Calculations on vanadium diselenide (VSe2) (P-3m1, trigonal) with WC yield a calculated band gap of 0.00 eV.

With SevenNet-0 (machine-learned potential), we obtain for Al7N2P3As2 (Cm, monoclinic) a volume of 17.8 Å³ per atom.

Calculations on Zr2GeO6 (P-3m1, trigonal) (same cell size and shape as Zr2NbO6) with DFT (PBE) yield a mean distance to the nearest neighbour of 2.145 Å and a mean distance from the Ge site to its 8 nearest neighbours of 2.139 Å.

Calculations on Mo3ReS8 (Imm2) (at 1 GPa) with revTPSS yield a density of states within about 0.4 eV of the Fermi level of 0.238 states/eV per atom.